Calculated properties

Calculations on an O atom (neighbours Ga at 1.83 Å (which has 4 O), Zn at 1.93 Å (3 O), In at 2.16 Å (6 O); 3.09 Å from the defect) at an O vacancy holding one H (charge -1; as H on metal; the missing O was bonded to 2 In, 1 Ga and 1 Zn; nearest metals Zn at 1.9 Å, In at 2.0 Å, In at 2.5 Å, Ga at 2.6 Å and Zn at 3.2 Å) in amorphous In-Ga-Zn oxide (In:Ga:Zn = 2:1:2) with r²SCAN (remark: such values missed their lab check; a learned potential made the glass; metals trap two of the electrons, and in HSE06 such forms are almost never as stable as charge +1) yield a quadrupole coupling C_Q of ¹⁷O of 3.75 MHz and a field-gradient asymmetry η of 0.65.

With GGA-PBEsol, we obtain for Cu at the (20-21)[1-210] symmetric tilt grain boundary in hcp Ru (one solute atom per 0.72 nm²) (remark: the same calculation in r2SCAN missed its lab check) a segregation energy from a substitutional site in bulk Ru (negative if bound) (most stable site) of -0.55 eV.

With r²SCAN, we obtain for BaTiO3 [P4mm] (tetragonal perovskite structure, in tension along [110], other stresses relaxed) (remark: in r2SCAN the structure is unstable, or nearly so, even before it's strained) a transverse strain (along [001], at 45% tensile strain) of -9.3 %, a transverse strain (along [001], at 47.5% tensile strain) of -9.3 %, a transverse strain (along [001], at 50% tensile strain) of -9.2 % and a transverse strain (along [001], at 52.5% tensile strain) of -9.1 %.

With ωB97M(2)//PBE0-D3(BJ), we obtain for the gas-phase reaction Zr(OMe)4 + NH3 → Zr(NH2)(OMe)3 + MeOH (remark: not checked against measurements) a reaction enthalpy at 298 K of 78.9 kJ/mol.

Calculations on InGaZnO4 (R3m) containing 1.4×10²¹ cm⁻³ of Nb_Ga defects (11.1% of Ga sites) (crystal with Ga and Zn in separate layers, periodic array of neutral dopants, at the undoped r2SCAN lattice, site symmetry m, no spin-orbit coupling) with HSE06 on r2SCAN geometries (remark: this method missed its lab check; another form is close in energy, and other methods may prefer it) yield a rise of the absorption edge (undoped host with as many electrons in rigid bands) of 1.341 eV, an optical effective mass (undoped host with as many electrons in rigid bands) of 0.455 m_e and a unscreened plasma energy (undoped host with as many electrons in rigid bands) of 2.03 eV.

Calculations on F at the Σ7 (321)[-111] STGB of bcc Mo (one solute atom per 0.93 nm²) with r²SCAN (remark: only its sign was checked against measurements) yield a Rice-Wang change in the work of separation per solute atom (negative if embrittling) (solute at its most stable site on either fracture surface) of -3.27 eV and a change in the work of separation per area (solute at its most stable site on either fracture surface) of -0.56 J/m².

With optB88-vdW//rev-vdW-DF2, we obtain for Ta(CH3CH(CH2)CH3)F4* + H* → TaF4* + CH3CH(CH3)CH3* on the Al-terminated Al3Ta(110) surface (remark: the same calculation in rev-vdW-DF2 missed its lab check; a lower minimum lies just before the saddle) an activation barrier from the separately adsorbed reactants of 0.37 eV.

With rev-vdW-DF2//r2SCAN+rVV10, we obtain for the reaction Li(CO)* + CO(g) → Li(CO)2* at a top Li atom (originally bonded to 5 F) on (100) surface of LiF (1.18 nm² cell) (remark: not checked against measurements; a state may be metastable) a reaction energy of the ligand's uptake of 1.50 eV.

Calculations on an O atom (bonded to 1 Ga and 3 Zn; 3.51 Å from the defect) at interstitial H (charge +1; as a hydroxyl; nearest metals In at 2.6 Å, Zn at 2.7 Å, Zn at 2.7 Å, Zn at 2.7 Å and Ga at 3.3 Å) in amorphous InGaZnO4 with a low mass density of 5.24 g cm⁻³ with LAK on r2SCAN geometries (remark: such values missed their lab check; a learned potential made the glass) yield a quadrupole coupling C_Q of ¹⁷O of 1.38 MHz.

With B2GP-PLYP-D3(BJ)//ωB97X-D3(BJ), we obtain for the gas-phase dissociative ionization e⁻ + RuCpH(CO)2 → RuCp(CO)2 + H⁺ + 2 e⁻ (remark: not checked against measurements) a thermochemical threshold energy at 0 K of 16.76 eV.

Calculations on the aqueous cleavage of the Si-N bond of Si(OH)F2-NHSiH3 (a cluster model of silicon nitride) by HF with H3O⁺ (3 further explicit waters, etchant at 1 mol/L, its parts already together, associative path) with r2SCAN-D4/SMD//B3LYP-D4 (remark: this method missed its lab check; in ωB97M-V/SMD it lies below a neighboring minimum, so is no barrier from that side) yield a Gibbs energy of the second transition state relative to the separated reactants (2 H transfers, 25 °C) of 10.3 kJ/mol.

With HSE06 ΔSCF on r2SCAN geometries, we obtain for an O atom (neighbours Zn at 1.91 Å (which has 3 O), Zn at 2.01 Å (4 O), Zn at 2.08 Å (4 O), Zn at 2.11 Å (4 O), Zn at 2.47 Å (5 O)) in In-Zn-O in the amorphous phase (In:Zn at. ratio 1:3) (defect-free, quenched sample 3) (remark: not checked against measurements; a learned potential made the glass) a core-level O 1s binding-energy shift (relative to its element's mean in the defect-free film) of 0.01 eV.

Calculations on the etch step (*Si)(*SiH)SiF2 + HF(g) → (*Si)SiF3 + *SiH2 (HF breaking the Si-Si chain bond; once the site has reacted with 1 HF) on Si(110):H (1 H per top Si) (1.25 nm² cell) with rev-vdW-DF2//r2SCAN+rVV10 (remark: not checked against measurements) yield an adsorption energy before reaction (negative if bound) of -0.25 eV, a reaction energy (from the separated reactants to the product) of -0.58 eV and a reaction energy (from the separated reactants to the product, at the best site found) of -0.71 eV.

Calculations on an SnS-type monolayer of SnTe (at +4% strain along the zigzag axis with the other axis held, in a form with the polar displacement turned along the zigzag axis, on the polar form's lattice) with r²SCAN (remark: not checked against measurements) yield an energy relative to the polar form of 1.11 meV per 4-atom cell.

With HSE06, we obtain for V_O + 2 F near the a-Al2O3/a-InGaZn4O7 interface (2.2 Å into the amorphous InGaZn4O7 from interface 1) (remark: one site in one model; not checked against measurements) a binding energy (positive if bound) relative to 2 separate atoms of interstitial F 7.0 Å into the amorphous InGaZn4O7 (Fermi level at the CBM of amorphous InGaZn4O7) of 0.70 eV.

Calculations on one Ar atom in hydrogenated amorphous silicon carbonitride (SiCN:H) with 39% H (modelled as Si36N22C28H54) (at one cell's bottleneck, in a ring of 12 Si, 5 C and 7 N atoms, centred 1.4 Å from the nearest atom of the undisturbed glass, closest contact Ar to H 2.29 Å) with rev-vdW-DF2 on r2SCAN+rVV10 geometries (remark: not checked against measurements; the glass is a bond-switching model) yield a barrier to permeation (highest point of the easiest path through the glass, relative to the free gas) of 1.78 eV and a barrier to diffusion (highest point of the easiest path through the glass, relative to the lowest site) of 2.05 eV.

With PBEsol ΔSCF on r2SCAN+rVV10 geometries, we obtain for an O atom (in a molecule with no bond to the surface; bonded to H and C; donating an H bond to O) of intact adsorbed tBuCOOH on amorphous SiO2 with 4.1 OH per nm² (coverage 0.69 per nm²) (remark: its lab check passed, but had no case like this; one small patch, and a learned potential made the glass; the surface is metastable, as it has a lower form) a core-level O 1s binding energy (from the vacuum level of the adsorbate-free surface, calibrated to one measured line) of 539.40 eV and a core-level O 1s binding-energy shift (relative to the substrate's own line) of 1.24 eV.

Calculations on a surface O atom (bonded to 3 Hf, and to Hf of the adsorbate; 1.3 Å below the adsorbate-free surface's top heavy atom) beside the adsorbed product of the step O-Hf(OMe)3* + H2O → O-Hf(OH)(OMe)2* + MeOH (earlier: Hf(OMe)4 monomer binds at O-H and loses OMe as MeOH) on OH-terminated m-HfO2(-111) (terminal OH: 2.3 nm⁻², bridging OH: 2.3 nm⁻²) (coverage 0.76 per nm²) with HSE06 ΔSCF on r2SCAN+rVV10 geometries (remark: its lab check passed, but had no case like this; the product may have lower forms) yield a core-level O 1s binding energy (from the vacuum level of the adsorbate-free surface, calibrated to one measured line) of 535.36 eV and a core-level O 1s binding-energy shift (relative to the substrate's own line) of 0.17 eV.

With transition-state theory on optB88-vdW//r2SCAN+rVV10 (no better than guessing on published processes), we obtain for the initial uptake of (cyclopentadienyl)tris(dimethylamido)hafnium after the inhibitor aniline (100 Pa; a layer with a one-molecule gap in each cell wherever it stays) on bare W(110) versus amorphous SiO2 with 4.1 OH per nm² (precursor at 10 Pa) (remark: r2SCAN+rVV10 missed its lab check on sticking probabilities; first steps on ideal surfaces, not a film's selectivity; one patch of a glass that a learned potential made; the slab has a lower form; this approach missed its lab check on selectivity; uptake on W(110) may be too high) a log10 of the uptake rate on W(110) over that on SiO2 (150 °C) of 0.0, a log10 of the uptake rate on W(110) over that on SiO2 (250 °C) of 0.0 and a log10 of the uptake rate on W(110) over that on SiO2 (350 °C) of -0.6.

Calculations on the etch step *YF3 + HCl(g) → *YF3-Cl + H (on 1 O) (HCl splitting its H-Cl bond) on fluorinated bixbyite Y2O3(111), F areal density 9.3 × 10¹⁴ cm⁻² (1.94 nm² cell) with r2SCAN+rVV10 (remark: the surface has many forms, and lower ones may exist) yield a zero-point correction to the reaction energy (from the separated reactants to the product) of 0.16 eV.

Calculations on Cl substituting for Co at the coincidence interface of Si-terminated CoSi2(111) with Si-terminated 3C-SiC(111) (one solute atom per 1.10 nm², matched at 9:13 surface cells, rotated by 13.9°, SiC strained by 1.5% and 1.5%) with r²SCAN (remark: not checked against measurements; an idealized interface, with no sites tried inside the SiC; a lower, rearranged form isn't counted) yield a segregation energy from a substitutional site in bulk CoSi2 (negative if bound) (most stable site) of -0.83 eV.

With LAK on r2SCAN geometries, we obtain for InGaZnO4 (R3m) with [Sn_In] = 7.7×10²⁰ cm⁻³ (6.25% of all In sites) (crystal with Ga and Zn in separate layers, periodic array of neutral dopants, at the undoped r2SCAN lattice, no spin-orbit coupling) (remark: not checked against measurements) a Fermi level above the conduction band edge (undoped host with as many electrons in rigid bands) of 0.971 eV and a density of states at the Fermi level (undoped host with as many electrons in rigid bands) of 1.5e+21 per eV per cm³.

Calculations on initially bare RuAl(110), after adsorbing 12.0 N per nm² (1.00 nm² cell) with r2SCAN+rVV10 (remark: a rebuilt layer, which a real surface needn't reach; from a provisional projection; r2SCAN+rVV10's magnetism here may be an artefact) yield a mean ICOHP of the intact back bonds to Ru before the modification (lifted surface Al bonded to 3 N of the added atoms) of -2.08 eV and a mean ICOHP of the intact back bonds to Ru after the modification (lifted surface Al bonded to 3 N of the added atoms) of -0.58 eV.

With r2SCAN+rVV10, we obtain for one Ag atom on free-standing graphene with a four-atom hole (one C and its three neighbours) whose 6 rim atoms each carry one H (where it lands, in a periodic sheet of 74 atoms) a work function (on the atom's side) of 3.99 eV.

With RPA@PBEsol//r2SCAN+rVV10, we obtain for oxygen atom bound to the bare copper(100) surface (coverage 0.99 per nm²) an adsorption energy (negative if bound) of -4.64 eV.

Calculations on one N2 molecule in hydrogenated amorphous silicon nitride (SiN:H) with 20% H (modelled as Si44N62H26) (at one cell's bottleneck, in a ring of 8 Si and 8 N atoms, centred 1.37 Å from the nearest atom of the undisturbed glass, closest contact N to H 2.02 Å) with r2SCAN+rVV10 (remark: the glass is a bond-switching model; for the intact gas, which may also react with the glass) yield a length of the hop over the barrier of 4.7 Å, a largest net move of an atom of the glass in the hop over the barrier of 0.5 Å, a barrier of that single hop from its shallower side (at coarser settings) of 1.10 eV and a barrier of that single hop from its deeper side (at coarser settings) of 2.01 eV.

Calculations on Y on Si's site in beta-Si3N4 [P63/m] (charge -2, spin 1/2, about Cs symmetry, nucleus: Si with 4 N at 1.70 to 1.74 Å, 5.29 Å from the atom with the most spin, mean of 2 alike) with DD-PBE0 on HSE06 geometries (remark: this charge is never the stable one; the isotropic part lacks core polarization) yield an isotropic ²⁹Si hyperfine coupling a of -9.50 MHz and an axial ²⁹Si hyperfine coupling b (A∥ = a + 2b) of -0.76 MHz.

With optB88-vdW//rev-vdW-DF2, we obtain for the reaction cyclo[C(CH2CH3)(SiCl)CHCHCHCH]* → (EtCp)* + SiCl* on Ni/Si-terminated NiSi(010) (axes b < a < c) (remark: the same calculation in rev-vdW-DF2 missed its lab check) an activation barrier from the adsorbed reactant of 0.75 eV.

With scalar-relativistic r2SCAN, we obtain for a single gas-phase pair of neutral Be and V atoms (lowest electronic state found, positive if the V end is positive) a dipole moment (0.3 Å apart) of 2.09 D, a dipole moment (0.35 Å apart) of 2.04 D, a dipole moment (0.4 Å apart) of 2.04 D, a dipole moment (0.45 Å apart) of 2.07 D, a dipole moment (0.5 Å apart) of 2.18 D and a dipole moment (0.6 Å apart) of 2.60 D.

Calculations on gaseous ReMe3 (name: trimethylrhenium) with PBE0-D3(BJ)//ωB97X-D3(BJ) yield a vertical ionization energy of 6.39 eV.

With ωB97M-V/C-PCM//B3LYP-D4, we obtain for Si–N bond cleavage in SiH3–NHSiH3 (cluster model of H-rich nitride or polysilazane) by H3PO4 in aqueous solution (3 further explicit waters, etchant at 1 mol/L, direct path with no adduct) (remark: this method missed its lab check; the change with temperature is unreliable; ωB97M-V's Si-N barriers are far below those from measured etch rates) a log10 of the Eyring rate per bond in s⁻¹ (80 °C, 1 mol/L of etchant) of 3.0 and a log10 of the Eyring rate per bond in s⁻¹ (160 °C, 1 mol/L of etchant) of 3.0.

Calculations on gaseous MoF4Cl2⁻ (doublet, anion of: dichlorotetrafluoromolybdenum) with ωB97X-D3(BJ) yield a Hirshfeld charge on the Mo atom of 0.79 e, a least positive Hirshfeld charge on one F atom of -0.31 e, a most positive Hirshfeld charge on one F atom of -0.25 e, a Hirshfeld charge on each Cl atom of -0.34 e, a Hirshfeld spin population on the Mo atom of 0.79 and a lowest Hirshfeld spin population on one F atom of -0.01.